Task: estimate the r2SCAN shifted to the HSE06 gap result for potassium cadmium zinc sulfide (K2CdZn2S4) (space group C2/m).
Answer: threshold energy for direct absorption of 1 per micrometer 3.57 eV, calculated offset of the absorption onset above the band gap 0.65 eV, threshold energy for direct absorption of 10 per micrometer 4.26 eV, direct absorption coefficient at 589 nm 0.00 per μm and theoretical maximum power conversion efficiency of a 0.5 μm thick solar cell from direct absorption 0.9 %

Q: What does DFT-r2SCAN give for BaCa2Pd9 intermetallic (space group R-3m)?
A: The distance between nearest palladium atoms is 2.67 Å, the distance between the nearest calcium and palladium atoms is 3.10 Å and the distance between the nearest barium and palladium atoms is 3.14 Å.

Task: estimate the DFT-r2SCAN result for La2Rh4Ge3Bi (space group P-4m2).
Answer: Vzz at the La nucleus 6.55 ×10²¹ V/m², asymmetry parameter of the electric field gradient at La 0.24, absolute value of the nuclear quadrupole coupling constant of lanthanum 32.6 MHz, highest-frequency La NQR line 6.95 MHz, Vzz at the Bi nucleus -44.2 ×10²¹ V/m² and asymmetry parameter of the electric field gradient at Bi 0.00

Task: estimate the r2SCAN+U result for Y2Co(SO4)2(TeO3)2 (space group P-1).
Answer: elastic constant C44 39.6 GPa, elastic constant C55 39.3 GPa, elastic constant C66 24.8 GPa, elastic constant C14 6.0 GPa, elastic constant C15 -14.2 GPa and elastic constant C16 18.3 GPa

Q: What does r2SCAN+rVV10 give for C34H44 (space group P-1)?
A: The electron effective mass m* is 6.40 m0.

Q: What does DFT-r2SCAN give for Ti4BBi2 (space group I4/m)?
A: The calculated Eg is 0.00 eV.

Q: What does r2SCAN+U give for NaVSi2O6 (space group C2/c)?
A: The hole effective mass along the c axis is 7.5 m0.

Task: estimate the DFT-r2SCAN result for cotunnite-type magnesium hydride.
Answer: splitting of the top two valence bands 0.36 eV

Q: What does r2SCAN+rVV10 give for C10H12CdN10O12 (space group P-1)?
A: The convex hull distance ΔE_hull is 288 meV atom⁻¹, the cohesive energy of the solid is 4.69 eV/atom and the mass per unit volume is 2.27 g/cm³.

Task: estimate the r2SCAN+U result for BaDy2NiO5 (space group Immm).
Answer: elastic constant C44 61.7 GPa, elastic constant C55 103 GPa and elastic constant C66 47.3 GPa

Task: estimate the DFT-r2SCAN result for Fe2Pd3Pt2 intermetallic (space group C2/m).
Answer: elastic constant C46 4.4 GPa

Q: What does DFT-r2SCAN give for Nb3Ru4Zn intermetallic (space group P4/mmm)?
A: The N_4d(EF) of Nb in states/(eV·Nb atom) is 0.63, the N_4d(EF) of Ru in states/(eV·Ru atom) is 0.28 and the N_3d(EF) of Zn in states/(eV·Zn atom) is 0.004.